Simulation summary

## NaYSn2Br8 (space group P2/m)
r2SCAN+rVV10 results
hole effective mass at 18° from the c* axis: 0.52 m_e
hole band mass in a direction inclined at 18° to [100]: 1.8 m_e